First-principles data

Compound, Space group, System, Theory, Remark, Result, experiment
Al3SbAs2, Cmc21, -, DFT-PBEsol, -, crystallographic density D_x 3.924 g/cm³; mean nearest-neighbour distance 2.496 Å; length of lattice vector a 12.36 Å; lattice parameter b 7.133 Å; lattice constant c 6.771 Å; Sb–neighbour distance averaged over the 4 closest atoms 2.657 Å, -
ordered Cd0.5Hg0.5Te (11-20), P3m1, 4.6-Å-thick slab, DFT-r2SCAN, -, valence band maximum below the vacuum level 5.6 eV, -
Zn3Cd2PbSe6, Cm, -, RPBE, doubtful: it includes the strain energy of another functional's geometry, heat of formation -0.6 eV/atom, -
CdI2-type magnesium dibromide, -, -0.5% biaxial strain in the (0001) plane, PBE+D3(BJ), -, length of lattice vector a 3.795 Å; lattice constant c 6.290 Å, "unstrained MgBr2 (hexagonal, P-3m1): a = 3.822, c = 6.269 Å"